[HSE06 on r²SCAN geometries] amorphous In-Ga-Zn oxide (In:Ga:Zn = 1:1:2), O atom (bonded to 2 In, 1 Ga and 1 Zn; 3.65 Å from the defect) at interstitial H (charge -1; as H on metal; nearest metals Ga at 1.6 Å, In at 2.2 Å, Zn at 2.6 Å, Zn at 2.7 Å and Ga at 3.6 Å) (remark: such values missed their lab check; a learned potential made the glass; usually not the lowest form at this charge; includes a lasting rearrangement of the glass): ¹⁷O C_Q = 2.96 MHz
[harmonic transition-state theory on r²SCAN+rVV10//rev-vdW-DF2] BH2N(C(CH3)(NCH3))(CH3)* → Me-amd* + BH2* on the Ni(111) surface, Me-amd: N,N'-dimethylacetamidinate (remark: the same calculation in rev-vdW-DF2 missed its lab check on barriers; a lower, chelated state may have been missed): log10 of the forward rate constant in s⁻¹ at 200 °C = 4.0, log10 of the forward rate constant in s⁻¹ at 300 °C = 5.7, log10 of the forward rate constant in s⁻¹ at 400 °C = 6.9
[RPBE//r²SCAN+rVV10] α-AlF3(11-20), reaction Al* + 3 F* + TMEDA(g) → Al vacancy + AlF3(TMEDA)(g) (TMEDA = tetramethylethylenediamine) at a top Al atom (originally bonded to 5 F), 1.39 nm² cell (remark: not checked against measurements): ΔE_overall per atom removed = 0.91 eV
[PBEsol] Sc-V co-doped m-ZrO2 (P21/c), 6.25 cat% Sc and 6.25 cat% V, fully relaxed, single Zr28Sc2V2O64 SQS (remark: not checked against measurements): total energy relative to the ferroelectric orthorhombic phase (Pca21) = -45.9 meV per formula unit
[r²SCAN on HSE06 geometries] c-indium oxide, complex formed by N on the O site and Ga on the In site, charge +3, spin 1, on the In site with 6 O at a mean 2.19 Å, about C1 symmetry, nucleus: N with 1 O at 1.25 Å and 1 Ga at 2.06 Å, part of the defect and with the most spin (remark: the ground state is unsure; in a test radical the isotropic part was over 25% off the all-electron value): isotropic ¹⁴N hfcc = 34.2 MHz, nitrogen-14 anisotropic hyperfine parameter (A∥ − a)/2 = -16.2 MHz
[CCSD(T)//ωB97X-D3(BJ)] gas-phase formation of Ta(CH3O)(CH3)3Cl and HCl from Ta(CH3)3Cl2 and CH3OH by protonolysis (remark: the same calculation in ωB97M-V missed its lab check on transition metals' reaction enthalpies): 298 K reaction enthalpy = -21.4 kJ mol⁻¹
[r²SCAN+rVV10] Si(111)(2×2) + 15.6 Cl/nm², adsorbed on the bare adatom–rest-atom surface, simulation cell with a 1.53 nm² cross-section parallel to the surface (remark: a rebuilt layer, which a real surface needn't reach; from a provisional projection): ⟨ICOHP⟩ of intact Si–Si back bonds, before modification, surface Si sites taking up 1 added Cl = -5.07 eV, ICOHP_avg,after of retained Si–Si back bonds for surface Si coordinated by 1 added Cl = -5.43 eV
[r²SCAN+rVV10 with HSE06 band edges] triclinic ordered GeSe0.75S0.25 (space group P-1, no. 2), Sn on the Se site, ordered alloy, Wyckoff position 2i, coordinated by 3 Ge at an average distance of 2.57 Å (remark: a further charge may be stable; a lower state may be missing): lowest value of q among the stable charge states = -2 e
[r²SCAN molecular dynamics] ordered In0.5Ga0.5As, struck Ga lattice atom, CuAu-ordered zinc blende, PKA bonded to 4 As, 144-atom supercell, 0 K, recoil ≈3° off [-1-1-1], 68° from the nearest bond direction, impact parameter 2.2 Å to the In atom 3.5 Å ahead (remark: not checked against measurements; from the kinematics of one head-on collision with a free atom): kinematic threshold energy E_th of incident Xe ions for any lasting lattice damage = 7.99 eV, threshold electron energy for any lasting knock-on damage = 193 keV
[rev-vdW-DF2] β-Si3N4(0001) covered with NH2 (6.0 nm⁻²) and NH (6.0 nm⁻²), band of the skeletal bend at Mo bonded to four N (mixed with the skeletal bend at N bonded to two C and Mo; 2 modes per cell) at the reacting site after the step N-H* + Mo(NtBu)2(NMe2)2 → N-Mo(NtBu)2(NMe2)* + HNMe2, cell covering 1.5 square nanometres (remark: not checked against measurements; the product may have lower forms; less sure, as it couples to atoms that were held): out-of-plane IR intensity per cell = 1.9 km/mol
[r²SCAN+rVV10] α-cristobalite SiO2 cut along the (101) plane and hydroxylated to 4.9 Q³ Si–OH groups per nm², etch step (*O)3SiF + H2O(g) → (*O)2SiF(OH) + *OH (H2O breaking the Si-O back bond; biaxially strained by -2%), computational cell spanning 1.57 nm² in the surface plane (remark: charges from the smooth valence density): Bader charge of the reacting Si atom at the transition state = 3.26 e, Bader charge of the reacting H atom at the transition state = 0.66 e
[PBEsol] hexagonal ruthenium (space group P63/mmc, no. 194), random substitution of ruthenium by iodine, 6.2 for every 100 atomic sites of the perfect crystal: theoretical density = 12.4 g/cm3, ΔV/V_0 vs. the defect-free crystal with equal site count (uncertainty ≥ 0.5 percentage points) = 3.6 %
[HSE06 ΔSCF on r²SCAN+rVV10 geometries] MgO(111) (hydroxylated, bridging OH: 13.1 nm⁻²), surface O atom (bonded to H and 3 Mg, and to Hf of the adsorbate; donating 2 H bonds to O; 0.4 Å above the adsorbate-free surface's top heavy atom) beside intact adsorbed Hf(NMe2)4, adsorbed at an areal density of 1.09/nm² (remark: its lab check passed, but had no case like this): O 1s binding energy (referenced to the vacuum level of the adsorbate-free surface, calibrated to one measured line) = 533.94 eV, binding energy offset of the oxygen 1s photoemission peak from the substrate's own peak = 1.86 eV
[r2SCAN] a Si dangling bond (backed by two Si and one O) near the interface of Al2O3 on Si(001), 0.6 Å into the Si from interface 2, the lower (001) face of Si against Al2O3, total charge 0, reaction: Si• + H2 → Si-H + H (remark: one path at one site in one model; the same calculation in HSE06 missed its lab check): reaction energy ΔE_r with non-interacting reactants and non-interacting products = 1.16 eV
[PBEsol on HSE06 geometries] m-hafnium oxide, complex formed by Zr on the Hf site and C on the O site, +1 charge state, spin-1/2, at the O site with 3 Hf neighbors at an average distance of 2.08 Å, near-C1 symmetry: net unpaired spin on all carbon atoms combined = 0.65 electrons, net unpaired spin on all hafnium atoms combined = 0.07 electrons, net unpaired spin on all oxygen atoms combined = 0.25 electrons, net unpaired spin on all zirconium atoms combined = 0.04 electrons
[HSE06 ΔSCF on r²SCAN+rVV10 geometries] AlN(0001) with a 3:4 ratio of adsorbed F to top-layer Al, C atom (in C2H5; bonded to 2 H and C, and to Al of the surface) of reacted ZnEt2 (split into C2H5Zn (on F) and C2H5 (on Al)), adsorbed at an areal density of 1.00/nm² (remark: its lab check passed, but had no case like this; the slab has an unscreened polarization field; the slab's own field lowers the top's lines by roughly 0.55 eV against the substrate's; other products may be lower): C 1s binding energy (referenced to the vacuum level of the adsorbate-free surface, calibrated to one measured line) = 289.00 eV
[a mean-field microkinetic model on r²SCAN+rVV10//rev-vdW-DF2 (worse than guessing on published processes)] TiCl4/Si2Cl6/H2 thermal ALD of TiSi2 on Si/Ti-terminated C54-TiSi2(131) (a < b < c axes), doses: 10 Pa for 2 s then 100 Pa for 10 s then 100 Pa for 10 s, with 5 s purges (remark: this model missed its lab check; some by-products' volatility is assumed; etching; that may be false, as this functional puts deposition too far uphill): net Si growth per cycle at 400 °C = -0.40 atoms/nm², net Ti growth per cycle at 400 °C = -0.20 atoms/nm²
[PBE0-D3(BJ)/SMD//B3LYP-D4] the aqueous cleavage of the Sn-O bond of Sn(OH)3-OSn(OH)3 (a cluster model of SnO2) by F⁻, 6 further explicit waters, etchant at 1 mol/L, a path on which the metal first binds the new group (remark: this method missed its lab check; includes the metal's uptake of water; the metal may hold too few waters; forms with a further bridge, which can be much lower, were left out): ΔG of TS1 for Sn-F bond formation at 25 °C with respect to the separate reactants = -66.7 kJ mol⁻¹, relative free energy of the pre-cleavage intermediate carrying a new non-aqua ligand on the metal (25 °C, sum of isolated reactants set to zero) = -120.0 kJ mol⁻¹, ΔG(separated reactants → product complex) at 25 °C = -109.7 kJ mol⁻¹
[ωB97M-V/SMD//B3LYP-D4] aqueous-phase Si–O bond cleavage by H2O in a Si(CH3)(OH)2-OSiH3 cluster model of low-k organosilicate glass, no additional explicit waters, 1 M etchant, associative pathway (remark: this method missed its lab check): Gibbs free energy barrier at 25 °C (largest rise from the reactants or any preceding minimum) = 150.6 kJ mol⁻¹, decadic logarithm of the Eyring–Polanyi rate per bond in s⁻¹ at 25 °C in neat water = -13.6
[RPBE//rev-vdW-DF2] the reaction SiCl3F* → SiCl3* + F* on Si-terminated ZrSi2(021) (axes c < a < b) (remark: not checked against measurements): ΔE_rxn (species adsorbed separately) = -0.54 eV
[rev-vdW-DF2//r²SCAN+rVV10] bare Cu(111), reaction NH3 → NH2* + H* (dissociative adsorption), 0.88 nm² cell (remark: r2SCAN+rVV10 missed its lab check on barriers): forward reaction barrier from the adsorbed state = 1.61 eV, relative energy of the transition state (zero = separated reactants) = 0.96 eV, activation energy for the back reaction = 0.88 eV
[r²SCAN+rVV10] Mo(110) (clean), band of the rock of CH3 bonded to O (2 modes per cell) at the reacting site before the step OMe* → H2C=O* + H* (earlier: OMe is adsorbed alone), cell covering 1.1 square nanometres (remark: not checked against measurements): out-of-plane IR intensity per cell = 0.1 km/mol
[r²SCAN+rVV10] freestanding (001)-oriented HfO2 thin film 6 cation layers thick, cut from the ferroelectric orthorhombic Pca2_1 phase, polar axis along c, 1×2 supercell (52 Å²) with 2 OH⁻ adsorbed on the positive surface and 2 H⁺ on the negative surface, 1 Be substituting for Hf and 1 oxygen vacancy, dopants in the outermost cation layer of the negative polar surface (remark: not checked against measurements; includes a lasting rearrangement of the host): mean change on doping in the bond vectors of cation layer 1, counted from the polarization's positive face = 0.00 Å, mean change on doping in the bond vectors of cation layer 2, counted from the polarization's positive face = 0.01 Å, mean change on doping in the bond vectors of cation layer 3, counted from the polarization's positive face = 0.02 Å, mean change on doping in the bond vectors of cation layer 4, counted from the polarization's positive face = 0.06 Å, mean change on doping in the bond vectors of cation layer 5, counted from the polarization's positive face = 0.31 Å, mean change on doping in the bond vectors of cation layer 6, counted from the polarization's positive face = 0.73 Å
[LAK on r²SCAN geometries] amorphous gallium zinc oxide with an atomic Ga:Zn ratio of 5:1, Zn atom (bonded to 4 O at 1.97 to 2.06 Å), pristine, quenched model 3 (remark: such values missed their lab check; a learned potential made the glass): ⁶⁷Zn C_Q = -17.6 MHz